- LiKGeF$_{6}$ in #149: r²SCAN+D3(BJ) calculated minimum direct band gap 7.352 eV